r²SCAN predicts that AgCuAl2 (P6_3mc, #186) (on the lattice of IrCuAl2) has an average DOS within approximately ±0.2 eV of the Fermi level of 0.196 states/eV per atom.
PBEsol predicts that In2SbTe (P4/mmm, #123) (on the lattice of Sc2SbTe) has a mean nearest-neighbor separation of 2.899 angstrom and a mean distance d_avg of the 6 nearest atoms from the In site of 2.902 angstrom.
GW (G0W0@PBEsol) predicts that YCuSSe (Cmm2) has a calculated VBM–CBM gap of 1.57 eV.
PBEsol gives Sn4Ge2SeTe5 (P3m1, #156) a wavenumber of the lowest-lying optical phonon at the Brillouin zone centre (negative if imaginary) of 31.49 cm^-1.
HSE06+BSE gives 3R-copper aluminum oxide (-3% biaxial strain in the (11-20) plane) a binding energy of the first direct exciton of 0.502 eV, an optical gap (lowest bright exciton) of 3.410 eV and an index of refraction at 589 nm (excitons included) of 2.537.
When Al0.5In0.5N (alloy, wurtzite, P63mc) is measured, the optical gap is 2.56 eV (film, sputtered on sapphire, degenerate n-type 10^20-10^21 cm-3, Burstein-Moss shifted). mTASK gives InAlN2 (R-3m, #166) a calculated VBM–CBM gap of 2.99 eV.
r2SCAN+rVV10 gives MnGaGe (P4/nmm, #129) (-2.4% uniaxial strain along [100]) a calculated VBM–CBM gap of 0.00 eV.
PBEsol predicts that MgCd4Se5 (I-4, #82) has an E_form of -0.70 eV per atom.
MACE-MPA-0 (machine-learned potential) gives LiSb3O4Cl2 (Amm2, #38) (+3% biaxial strain in the (100) plane) a wavenumber of the lowest-lying optical phonon at the Brillouin zone centre (negative if imaginary) of 12.16 cm^-1.
r²SCAN gives Rb2TeBr4I2 (C2/m, #12) a calculated VBM–CBM gap of 1.88 eV.
r²SCAN predicts that Pr2Sn2O5S2 (I4/mmm, #139) has a net spin moment of 0.36 μ_B/atom.
r²SCAN gives Co2HfGa (P4/mmm) (-3% biaxial strain in the (001) plane) a volume of 13.0 Å³/atom.
PBEsol gives HfMo5 (P4/mmm, #123) a density of 11.34 g/cc, a mean nearest-neighbor separation of 2.725 angstrom, a cell length a of 3.160 angstrom, a c lattice constant of 9.657 angstrom and a mean distance d_avg of the 12 nearest atoms from the Hf site of 2.945 angstrom.
Measurements on unstrained HgTe (F-43m) find a band gap of 0.0 eV (300 K). SOGGA gives cubic mercury telluride (F-43m, #216) (+1.2% biaxial strain in the (001) plane) a calculated VBM–CBM gap of 0.00 eV.
r2SCAN+D3(BJ) gives BeAgVO4 (I-4, #82) a static εr of 8.1.
PET-OMat-S (machine-learned potential) gives NiCu8 (I4/mmm, #139) an E_form of 0.00 eV per atom.
PBEsol gives HgZn4Te5 (R3m) (at 1.5 GPa) a wavenumber of the lowest-lying optical phonon at the Brillouin zone centre (negative if imaginary) of 19.22 cm^-1.
SOGGA gives Ba4As2HBr (R-3m) (+1.5% biaxial strain in the (0001) plane) (remark: doubtful) a one-third of the trace of the high-frequency dielectric tensor of 6.859 and a directionally averaged long-wavelength refractive index of 2.619.
HSE06 gives CoSiP2 (C2) a volume of 16.2 Å³/atom.
PBEsol gives La2Br4ICl (Amm2, #38) a transverse sound velocity vt of the polycrystalline aggregate of 1.352 km s⁻¹ and a Debye temperature derived from elastic moduli of 140.2 K.
HSE12 gives SrCaAuAl (Amm2) (on the lattice of SrCaAuZn) a calculated VBM–CBM gap of 0.00 eV.
SevenNet-l3i5 (machine-learned potential) gives PdB2O4 (C2/c, #15) (remark: without LO-TO splitting) a highest-frequency Γ mode without LO–TO splitting of 1033 cm^-1.
PBEsol gives Ba2AlTaO6 (barium aluminum tantalate) (Fm-3m, #225) (+1.5% uniaxial strain along [001]) (remark: without LO-TO splitting) a highest-frequency Γ mode without LO–TO splitting of 779 cm^-1.
WC predicts that Mn2PtGe (P4/mmm, #123) has a calculated VBM–CBM gap of 0.00 eV.